First-principles data

Formula	Symmetry	Method	Heat of formation [eV per atom]
HfZr₂Co₆Sn₃ intermetallic	Immm	r2SCAN+rVV10	-0.44